Q: What does r²SCAN on PBEsol geometries give for amorphous Mo48Si12N40 (melt-quenched) (remark: a learned potential made the glass)?
A: The electronic density of states at the Fermi energy is 0.43 states/(eV atom).

Q: What does PBEsol on rescaled r²SCAN geometries give for a free-standing 3.04 nm thick (111) film of ZrN in Fm-3m (23 atomic layers, both faces Zr-terminated) (remark: functionals differ widely on its moments; another spin state competes)?
A: The N(E$_F$) is 0.470 states/(eV atom).

Q: What does LDA on PBEsol geometries give for randomly distributed Sb_Si substitutional defects in orthorhombic NiSi in Pnma (3.1 defects per 100 lattice sites, i.e. 6% of the Si sublattice)?
A: The N(E$_F$) is 0.29 states/(eV atom).

Q: What does r²SCAN give for a free-standing (111) slab, 2.84 nm thick, of cubic Al$_2$Sc in Fd-3m (25-atomic-layer slab, Al-terminated on both sides, unrelaxed spacing of 1.64 Å to the subsurface Sc layer)?
A: The N(E$_F$) is 0.504 states/(eV atom).

Q: What does RPBE on rescaled r²SCAN geometries give for a suspended 1.26 nm diameter [111]-oriented nanowire of cubic NTi in Fm-3m (Ti$_{48}$N$_{48}$ per period, 96 atoms in total)?
A: The N(E$_F$) is 0.476 states/(eV atom).

Task: estimate the r²SCAN on PBEsol geometries result for amorphous Ir$_{65}$Ti$_{35}$ (a-Ir$_{65}$Ti$_{35}$) (structure obtained by quenching the liquid) (remark: a learned potential made the glass).
Answer: electronic density of states at the Fermi energy 0.65 states/(eV atom)

Q: What does PBEsol on rescaled r²SCAN geometries give for a free-standing (110) slab, 2.94 nm thick, of tetragonal MoSi$_2$ in I4/mmm (13 atomic planes, ordered array of 5.6 H adatoms per nm² on the upper surface)?
A: The density of states at the Fermi energy per conductor atom is 0.190 states/(eV atom).

Q: What does LDA on PBEsol geometries give for randomly distributed Pt_Mo substitutional defects in cubic Mo in Im-3m (12.0 defects per 100 lattice sites)?
A: The N(E$_F$) is 0.75 states/(eV atom).